Computed values

Q: What does HSE06 give for P at the O position in monoclinic HfO<sub>2</sub> (O site in a shell of 3 Hf, mean radius 2.08 Å, charge states +6 and +5 with net moments of 1 μB and 0 μB respectively, the +5 state being metastable) (remark: it has rearranged away from the named sites; one charge is never the lowest (negative U); an unsure charge correction; one vibration describes it poorly; such barriers missed their lab check, and real ones can be far lower)?
A: The ΔE<sub>b</sub> for e⁻ capture (Marcus), initial charge state +6 is 0.56 eV.

Q: What does DD-r²SCAN give for the Sb–Cl complex (Sb<sub>Si</sub>–Cl<sub>i</sub>) in Si (spin magnetic moments of 1 and 0 μB in charge states +1 and 0, respectively, metastable in charge state +1) (remark: it has rearranged away from the named sites; one charge is never the lowest (negative U); the pair isn't bound at some charges; such barriers missed their lab check, and real ones can be far lower)?
A: The ΔE<sub>b</sub> for e⁻ capture (Marcus), initial charge state +1 is 0.48 eV.

Q: What does DD-r²SCAN give for Mn at the Si position in β-Si<sub>3</sub>N<sub>4</sub> in P6<sub>3</sub>/m (μ<sub>tot</sub>(q = 0) = 3 μB, μ<sub>tot</sub>(q = -1) = 4 μB) (remark: such barriers missed their lab check, and real ones can be far lower)?
A: The E<sub>b</sub> (Marcus), hole capture, q = -1 is 0.25 eV.

Task: estimate the DD-r²SCAN result for P at the O position in low quartz (SiO<sub>2</sub>) (spin magnetic moments of 1 and 2 μB in charge states +2 and +1, respectively, metastable in charge state +2) (remark: it has rearranged away from the named sites; the spin is unsure; one vibration describes it poorly; such barriers missed their lab check, and real ones can be far lower).
Answer: ΔE<sub>b</sub> for e⁻ capture (Marcus), initial charge state +2 1.77 eV, ΔE<sub>b</sub> for hole capture, q = +1 (classical, from potential energy curves along the configuration coordinate) 0.07 eV and E<sub>b</sub> (Marcus), hole capture, q = +1 0.00 eV